## monoclinic Cr₃Te₄
r2SCAN meta-GGA results
total magnetic moment per atom: 1.43 μB/atom
lab value: saturation moment per atom = 0.857 μB (approximate, printed per Cr atom)

## Rb2VO3 in Cmce
r²SCANh results
total magnetic moment per atom: 0.00 μB/atom